Simulation summary

With PET-OMAD-S (machine-learned potential), we obtain for YAlGa2N4 (space group I-4) (-0.8% uniaxial strain along [001]) a volume of 13 Å³/atom.
Calculations on Sn<sub>4</sub>AlInO<sub>2</sub> (space group P-6m2) with vdW-DF2 yield a theoretical band gap of 0.0 eV.
With r2SCAN0, we obtain for niobium(V) oxide (space group Pbam) a theoretical smallest direct gap of 4.905 eV. In the lab, Nb2O5 (orthorhombic, Pbam) shows a band gap of 3.5 eV.
Calculations on Nb<sub>3</sub>TaAs<sub>2</sub>N<sub>2</sub> (space group Pmm2) with GGA-PBEsol yield a density of 9.536 g/cm³, a mean distance to the nearest neighbour of 2.383 Å, a lattice constant a of 3.100 Å, a lattice constant b of 3.134 Å, a lattice constant c of 11.43 Å and a mean distance from the N site to its 6 nearest neighbours of 2.322 Å.
With DFT-LDA, we obtain for SnZn<sub>2</sub>GeO<sub>6</sub> (space group R3) a formation energy of -1.9 eV/atom.
With optB88-vdW, we obtain for Ge<sub>3</sub>Sb<sub>4</sub> (space group Fd-3m) a lowest optical phonon at the zone centre (negative if imaginary) of -44.95 cm⁻¹.
With rSCAN, we obtain for MgCdSSe (space group P3m1) (+0.5% biaxial strain in the (11-20) plane) a hole mass (harmonic mean over directions) of 0.482 m_e.
Calculations on Ir2CoNi5Si8 (space group Pm) (+1% uniaxial strain along [010]) with DFT-LDA yield a density of states within about 0.4 eV of the Fermi level of 0.324 states/eV per atom.